Formula; Case; Method; Remark; Change in ionisation energy from the bare film (from the bulk band edge, mean of both faces) [eV]
freestanding (011)-oriented HfO2 thin film 8 cation layers thick, cut from the ferroelectric orthorhombic Pca2_1 phase; polar axis c, with 1 × (3 O replaced by 2 N) on each face per 37 Å² cell; HSE06 on r2SCAN+rVV10 geometries; "not checked against measurements; the bare film is only metastable"; 0.50
a free-standing (100) film of 8 cation layers cut from tetragonal (P42/nmc) Hf0.5Zr0.5O2; indexed on a 3.6 × 3.6 × 5.2 Å cell, Hf and Zr in alternate planes, with 3 HCl taken up on each face per 37 Å² cell; r2SCAN+rVV10; "not checked against measurements; the bare film is only metastable; some molecules are loosely bound and turn easily; sensitive to the arrangement of H"; 1.27
freestanding (100)-oriented cubic fluorite CeO2 (Fm-3m) film 6 cation layers thick; with 1 HCl taken up on each face per 29 Å² cell; one-shot HSE06 on r2SCAN+rVV10 orbitals and geometries; "not checked against measurements; sensitive to the arrangement of H"; 0.64
a free-standing (100) film of 4 cation layers cut from polar orthorhombic (Pca21) ZrO2; polar axis c, with 2 H2O taken up on each face per 26 Å² cell; HSE06 on r2SCAN+rVV10 geometries; "not checked against measurements; the bare film is only metastable; sensitive to the arrangement of H"; -1.63